Calculated properties

## CdGe2O4Sn [I4mm]
HSE06 hybrid DFT results
calculated E_gap: 0.72 eV